Computed values

With HSE06 (VASP, on relaxed structures), we obtain for the Si²⁺–O–Si⁴⁺ migration pathway for K across bridge #15 (142° angle at O) at the model A Si(001)–SiO₂ interface an E_f (relative to the atom in c-Si) of -6.48 eV.
With a tunnelling model on HSE06 with spin–orbit coupling, we obtain for sample 4 of the contact of amorphous Ti₀.₃₃Si₀.₆₇ on silicon with Si replaced by B at plane 4, site 4 (4 Si neighbours) a log10(contact resistivity in ohm-cm²) of -9.43.
Calculations on a Σ11(332) grain boundary in Rh, second form, with S in hole 1, in a 2-fold cell with r2SCAN meta-GGA yield an average segregation energy per defect of -2.61 eV, an interfacial energy of the grain boundary of 0.82 J m⁻², a GB excess volume of 0.381 Å and a specific resistance of 0.358 fΩ m².
Calculations on a Σ17(410) grain boundary in Cu with substitutional C at the tight site with r2SCAN meta-GGA yield an average segregation energy per defect of -0.335 eV, an interfacial energy of the grain boundary of 0.776 J m⁻², a GB excess volume of 0.468 Å and a specific resistance of 0.51 fΩ m².
Calculations on O adsorbed on monolayer Rh on Pt(111) after exposure to 3 L of O₂ at 350 K with r2SCAN (VASP) yield an E_ads of the last O atoms of -2.71 eV and an average oxygen chemisorption energy of -2.69 eV.
Calculations on substitutional As on Si site 2 (2 Mo and 3 Si neighbors) in layer 1 of the a-Mo₀.₃₃Si₀.₆₇/Si interface (sample 1) with r2SCAN (VASP, unrelaxed, k points: 4) yield a bulk-to-site segregation energy of -0.31 eV and a ΔΦBn of -0.103 eV.
Calculations on a Σ9(114) grain boundary in Cu, second form with r2SCAN meta-GGA yield an interfacial energy of the grain boundary of 0.77 J m⁻², a GB excess volume of 0.273 Å and a specific resistance of 0.102 fΩ m².
With RPA (VASP, free layers: 3, k points: 12, layers: 6), we obtain for atomic oxygen on a +7.5% strained Al(111) surface an E_ads(O) at 1/4 ML of -4.43 eV and a differential O adsorption energy from 1/4 to 1/2 ML of -4.96 eV.
With PET-MAD (a learned potential, grain ang: 18, relaxed ang: 13), we obtain for a (112̄4) grain boundary in ruthenium doped interstitially with oxygen at position 2 an average segregation energy per defect of -1.04 eV and a GB excess volume of 0.507 Å.
With BEEF-vdW (Quantum ESPRESSO, free layers: 2, k points: 12, layers: 4), we obtain for an O-covered Sc monolayer on Sc/Hf(0001) an E_ads(O) at 1/4 ML of -6.16 eV.
With HSE06 (VASP, on relaxed structures), we obtain for the interfacial Si hop in Si(110)/SiO₂ (model B, path O-Si⁴⁺-O around site 6, θ(Si-O-Si) = 129°, 150°) an E_f (relative to the atom in c-Si) of 3.09 eV.
With r2SCAN meta-GGA, we obtain for a Σ17(334) boundary in molybdenum missing its tightly packed atom a GB excess volume of 0.218 Å and a specific resistance of 0.724 fΩ m².
Calculations on the Si diffusion hop via O-Sn-O, with Sn on the Si⁴⁺ site, in SiO₂/Si(110) interface model D (around site 18, ∠Si-O-Si = 130° and 127°) with HSE06 (VASP, on a learned potential's structure, mesh: 2, spin orbit: False) yield an E_final − E_initial for the jump of 0.300 eV.
With r2SCAN (VASP, relaxed), we obtain for Sn_Si at the a-Ti₀.₆₂(Si,Ge)0.38/Si₀.₅Ge₀.₅ contact (sample 3, plane 1, site 1, neighbors: 3 Ti, 2 Ge, 1 Si) a bulk-to-site segregation energy of -0.38 eV, a ΔΦBn of -0.06 eV and an extra volume due to the impurity atom of 8.09 Å^3.
Calculations on substitutional P on Si site 1 (3 Co and 2 Si neighbors) in layer 1 of the a-Co₀.₅₀Si₀.₅₀/Si interface (sample 1) with r2SCAN meta-GGA yield an extra volume due to the impurity atom of -1.36 Å^3, a residual energy after dopant removal of 0.0012 eV and an unsigned residual change in volume following dopant removal of 0.067 Å^3.
With HSE06 hybrid DFT, we obtain for the Si(0)-Si(III)-O hop of C at the interface of (110) silicon with SiO₂ (structural model H, entry 17, 2.34 Å Si-Si bond, 129° Si-O-Si angle) an E_f (relative to the atom in c-Si) of 1.88 eV, an E_final − E_initial for the jump of 2.01 eV and a migration barrier height ΔEm of 2.46 eV.